DFT results

compound	system	functional	remark	transition level above valence band of amorphous InGaZnO4 (0/-1) [eV]	transition level below conduction band of amorphous InGaZnO4 (0/-1) [eV]	transition level above valence band of amorphous SiO2 (0/-1) [eV]	transition level below conduction band of amorphous SiO2 (0/-1) [eV]	transition level above valence band of amorphous InGaZnO4 (-1/-2) [eV]	transition level below conduction band of amorphous InGaZnO4 (-1/-2) [eV]
Zn_Si defect near the interface between amorphous SiO₂ and the amorphous InGaZnO₄ beneath it	1.0 Å into the amorphous SiO2 from interface 1, at a site bonded to 4 O	HSE	one site in one model; a metastable level; not converged with the cell's size; this method missed its lab check	0.63	2.00	1.07	6.40	1.20	1.43